Simulation summary

When gaseous CF3CHFCF3⁻ (doublet, much stretched, anion of: 1,1,1,2,3,3,3-heptafluoropropane) is calculated with ωB97X-D3(BJ), the least positive Hirshfeld partial charge among the fluorine atoms is -0.49 e, the max. Hirshfeld charge on one F atom is -0.10 e, the lowest integrated spin density on a single F atom (Hirshfeld partitioning) is 0.01 and the maximum Hirshfeld spin population on a single F atom is 0.30.

We ran ωB97X-D3(BJ) on gaseous CHF2CHF (name: 1,2,2-trifluoroethyl radical) and found that its least positive Hirshfeld partial charge among the fluorine atoms is -0.11 e, its max. Hirshfeld charge on one F atom is -0.06 e, its algebraically smallest Hirshfeld charge of an individual CH moiety is 0.09 e, its maximum Hirshfeld partial charge among the CH groups is 0.17 e, its lowest integrated spin density on a single F atom (Hirshfeld partitioning) is 0.01 and its maximum Hirshfeld spin population on a single F atom is 0.13.

When gaseous (CF3)2CHOH⁻ (doublet, rearranged, anion of: hexafluoroisopropanol) is calculated with ωB97X-D3(BJ), the least positive Hirshfeld partial charge among the fluorine atoms is -0.39 e, the max. Hirshfeld charge on one F atom is -0.08 e, the lowest integrated spin density on a single F atom (Hirshfeld partitioning) is 0.00 and the maximum Hirshfeld spin population on a single F atom is 0.11.

When gaseous 2-C5F8⁻ (doublet, anion of: octafluoro-2-pentyne) is calculated with ωB97X-D3(BJ), the least positive Hirshfeld partial charge among the fluorine atoms is -0.12 e, the max. Hirshfeld charge on one F atom is -0.08 e, the least positive Hirshfeld partial charge among the carbon atoms is -0.28 e, the max. Hirshfeld charge on one C atom is 0.18 e, the lowest integrated spin density on a single F atom (Hirshfeld partitioning) is 0.00 and the maximum Hirshfeld spin population on a single F atom is 0.01.

We ran ωB97X-D3(BJ) on gaseous C2HF3⁺ (doublet, cation of: trifluoroethylene) and found that its least positive Hirshfeld partial charge among the fluorine atoms is 0.09 e, its max. Hirshfeld charge on one F atom is 0.10 e, its sum of Hirshfeld atomic charges in the CH group is 0.38 e, its Hirshfeld charge of the C atom with no attached H is 0.34 e, its lowest integrated spin density on a single F atom (Hirshfeld partitioning) is 0.09 and its maximum Hirshfeld spin population on a single F atom is 0.14.

When gaseous CF3CH=CHF⁺ (doublet, cation of: (E)-1,3,3,3-tetrafluoropropene) is calculated with ωB97X-D3(BJ), the least positive Hirshfeld partial charge among the fluorine atoms is -0.02 e, the max. Hirshfeld charge on one F atom is 0.11 e, the algebraically smallest Hirshfeld charge of an individual CH moiety is 0.27 e, the maximum Hirshfeld partial charge among the CH groups is 0.43 e, the Hirshfeld charge of the C atom with no attached H is 0.25 e and the lowest integrated spin density on a single F atom (Hirshfeld partitioning) is 0.02.

When gaseous c-C4F8O⁺ (doublet, cation of: octafluorotetrahydrofuran) is calculated with ωB97X-D3(BJ), the least positive Hirshfeld partial charge among the fluorine atoms is -0.02 e, the max. Hirshfeld charge on one F atom is 0.05 e, the least positive Hirshfeld partial charge among the carbon atoms is 0.17 e, the max. Hirshfeld charge on one C atom is 0.32 e, the q$_{Hirshfeld}$(O) is -0.07 e and the lowest integrated spin density on a single F atom (Hirshfeld partitioning) is 0.00.

When gaseous Hhfac⁻ (doublet, anion of: hexafluoroacetylacetone (enol)) is calculated with ωB97X-D3(BJ), the least positive Hirshfeld partial charge among the fluorine atoms is -0.12 e, the max. Hirshfeld charge on one F atom is -0.09 e, the q$_{min}$ (Hirshfeld, one C atom without attached H) is -0.07 e, the max q$_{Hirshfeld}$(C not bonded to H) is 0.18 e, the sum of Hirshfeld atomic charges in the OH group is -0.10 e and the sum of Hirshfeld atomic charges in the CH group is -0.13 e.

We ran ωB97X-D3(BJ) on gaseous n-C3F7⁻ (singlet, anion of: heptafluoropropyl radical) and found that its least positive Hirshfeld partial charge among the fluorine atoms is -0.20 e, its max. Hirshfeld charge on one F atom is -0.09 e, its least positive Hirshfeld partial charge among the carbon atoms is -0.26 e and its max. Hirshfeld charge on one C atom is 0.17 e.

When gaseous C2HF3⁻ (doublet, anion of: trifluoroethylene) is calculated with ωB97X-D3(BJ) (remark: the ion is at best metastable), the least positive Hirshfeld partial charge among the fluorine atoms is -0.20 e, the max. Hirshfeld charge on one F atom is -0.18 e, the sum of Hirshfeld atomic charges in the CH group is -0.28 e, the Hirshfeld charge of the C atom with no attached H is -0.15 e, the lowest integrated spin density on a single F atom (Hirshfeld partitioning) is 0.04 and the maximum Hirshfeld spin population on a single F atom is 0.08.

We ran ωB97X-D3(BJ) on gaseous CF3COOH⁻ (doublet, anion of: trifluoroacetic acid) (remark: the ion is at best metastable) and found that its least positive Hirshfeld partial charge among the fluorine atoms is -0.15 e, its max. Hirshfeld charge on one F atom is -0.13 e, its least positive Hirshfeld partial charge among the carbon atoms is -0.10 e, its max. Hirshfeld charge on one C atom is 0.13 e, its sum of Hirshfeld atomic charges in the OH group is -0.17 e and its Hirshfeld charge of the O atom with no attached H is -0.46 e.

We ran ωB97X-D3(BJ) on gaseous C2HF5 (name: pentafluoroethane) and found that its least positive Hirshfeld partial charge among the fluorine atoms is -0.08 e, its max. Hirshfeld charge on one F atom is -0.07 e, its sum of Hirshfeld atomic charges in the CH group is 0.18 e and its Hirshfeld charge of the C atom with no attached H is 0.19 e.

When gaseous c-C4F8O⁻ (doublet, much stretched, anion of: octafluorotetrahydrofuran) is calculated with ωB97X-D3(BJ), the least positive Hirshfeld partial charge among the fluorine atoms is -0.46 e, the max. Hirshfeld charge on one F atom is -0.08 e, the least positive Hirshfeld partial charge among the carbon atoms is -0.07 e, the max. Hirshfeld charge on one C atom is 0.18 e, the q$_{Hirshfeld}$(O) is -0.17 e and the lowest integrated spin density on a single F atom (Hirshfeld partitioning) is 0.00.

We ran ωB97X-D3(BJ) on gaseous 2-C4F8⁻ (doublet, anion of: (E)-octafluoro-2-butene) (remark: the ion is twisted about the double bond) and found that its least positive Hirshfeld partial charge among the fluorine atoms is -0.15 e, its max. Hirshfeld charge on one F atom is -0.10 e, its least positive Hirshfeld partial charge among the carbon atoms is -0.15 e, its max. Hirshfeld charge on one C atom is 0.16 e, its lowest integrated spin density on a single F atom (Hirshfeld partitioning) is 0.01 and its maximum Hirshfeld spin population on a single F atom is 0.08.

We ran ωB97X-D3(BJ) on gaseous c-C5F8 (name: octafluorocyclopentene) and found that its least positive Hirshfeld partial charge among the fluorine atoms is -0.08 e, its max. Hirshfeld charge on one F atom is -0.04 e, its least positive Hirshfeld partial charge among the carbon atoms is 0.06 e and its max. Hirshfeld charge on one C atom is 0.15 e.

We ran ωB97X-D3(BJ) on gaseous C2F5CN (name: pentafluoropropionitrile) and found that its least positive Hirshfeld partial charge among the fluorine atoms is -0.06 e, its max. Hirshfeld charge on one F atom is -0.04 e, its least positive Hirshfeld partial charge among the carbon atoms is 0.06 e, its max. Hirshfeld charge on one C atom is 0.21 e and its q$_{Hirshfeld}$(N) is -0.16 e.

When gaseous n-C4F9⁻ (singlet, anion of: nonafluorobutyl radical) is calculated with ωB97X-D3(BJ), the least positive Hirshfeld partial charge among the fluorine atoms is -0.20 e, the max. Hirshfeld charge on one F atom is -0.07 e, the least positive Hirshfeld partial charge among the carbon atoms is -0.25 e and the max. Hirshfeld charge on one C atom is 0.18 e.

When gaseous CF3C≡CF⁻ (doublet, anion of: tetrafluoropropyne) is calculated with ωB97X-D3(BJ), the least positive Hirshfeld partial charge among the fluorine atoms is -0.16 e, the max. Hirshfeld charge on one F atom is -0.14 e, the least positive Hirshfeld partial charge among the carbon atoms is -0.38 e, the max. Hirshfeld charge on one C atom is 0.15 e, the lowest integrated spin density on a single F atom (Hirshfeld partitioning) is 0.00 and the maximum Hirshfeld spin population on a single F atom is 0.11.

When gaseous C7F8⁺ (doublet, cation of: octafluorotoluene) is calculated with ωB97X-D3(BJ), the least positive Hirshfeld partial charge among the fluorine atoms is -0.06 e, the max. Hirshfeld charge on one F atom is 0.04 e, the least positive Hirshfeld partial charge among the carbon atoms is -0.04 e, the max. Hirshfeld charge on one C atom is 0.26 e, the lowest integrated spin density on a single F atom (Hirshfeld partitioning) is -0.02 and the maximum Hirshfeld spin population on a single F atom is 0.07.

When gaseous C2F5⁺ (singlet, cation of: pentafluoroethyl radical) is calculated with ωB97X-D3(BJ), the least positive Hirshfeld partial charge among the fluorine atoms is 0.00 e, the max. Hirshfeld charge on one F atom is 0.15 e, the least positive Hirshfeld partial charge among the carbon atoms is 0.28 e and the max. Hirshfeld charge on one C atom is 0.42 e.

We ran ωB97X-D3(BJ) on gaseous c-C5F8⁺ (doublet, cation of: octafluorocyclopentene) and found that its least positive Hirshfeld partial charge among the fluorine atoms is -0.03 e, its max. Hirshfeld charge on one F atom is 0.11 e, its least positive Hirshfeld partial charge among the carbon atoms is 0.15 e, its max. Hirshfeld charge on one C atom is 0.23 e, its lowest integrated spin density on a single F atom (Hirshfeld partitioning) is 0.01 and its maximum Hirshfeld spin population on a single F atom is 0.12.

When gaseous CHF2CF2CHF2⁺ (doublet, cation of: 1,1,2,2,3,3-hexafluoropropane) is calculated with ωB97X-D3(BJ), the least positive Hirshfeld partial charge among the fluorine atoms is -0.03 e, the max. Hirshfeld charge on one F atom is 0.05 e, the algebraically smallest Hirshfeld charge of an individual CH moiety is 0.27 e, the maximum Hirshfeld partial charge among the CH groups is 0.39 e, the Hirshfeld charge of the C atom with no attached H is 0.21 e and the lowest integrated spin density on a single F atom (Hirshfeld partitioning) is 0.00.

We ran ωB97X-D3(BJ) on gaseous C2F5CH=CH2⁻ (doublet, much stretched, anion of: 3,3,4,4,4-pentafluoro-1-butene) (remark: the ion is at best metastable) and found that its least positive Hirshfeld partial charge among the fluorine atoms is -0.49 e, its max. Hirshfeld charge on one F atom is -0.08 e, its lowest integrated spin density on a single F atom (Hirshfeld partitioning) is 0.00 and its maximum Hirshfeld spin population on a single F atom is 0.19.

We ran ωB97X-D3(BJ) on gaseous CF3CF=CHF (name: (Z)-1,2,3,3,3-pentafluoropropene) and found that its least positive Hirshfeld partial charge among the fluorine atoms is -0.07 e, its max. Hirshfeld charge on one F atom is -0.06 e, its sum of Hirshfeld atomic charges in the CH group is 0.11 e, its q$_{min}$ (Hirshfeld, one C atom without attached H) is -0.01 e and its max q$_{Hirshfeld}$(C not bonded to H) is 0.21 e.